Within ωB97X-D3(BJ), gaseous V(NH2)3 (name: triamidovanadium) is found to have a shortest central atom–ligand distance d(V–N) of 1.865 Å, a center-to-ligand d_max(V–N) of 1.876 Å, a smallest N–V–N valence angle of 116 degrees and a maximum bond angle θ(N-V-N) of 123 degrees.